Calculations on beta-niobium subcarbide [#162] with LDA yield an electronic DOS in a window of about ±0.4 eV centered on the Fermi energy of 0.506 states/eV per atom.
With PBEsol, we obtain for Pt3 Sn1 Te8 [#164] an electronic DOS in a window of about ±0.4 eV centered on the Fermi energy of 0.341 states/eV per atom and a ΔE_mix vs. P-3m1 PtTe2 and P-3m1 SnTe2 of -0.461 meV atom⁻¹.
Calculations on Bi substituting for Mo (site 2 of 6) in Nb2Mo6CN7 [P3m1] (4.17% Bi) with HSE06 (remark: doubtful: the cells may differ in a second way, such as a distortion that only some of them made, so their differences needn't come from the stated change) yield an electronic DOS in a window of about ±0.4 eV centered on the Fermi energy of 0.218 states/eV per atom.
Calculations on Ge1 S2 Si1 Y4 [#119] with r2SCAN+SOC yield an electronic DOS in a window of about ±0.4 eV centered on the Fermi energy of 0.200 states/eV per atom.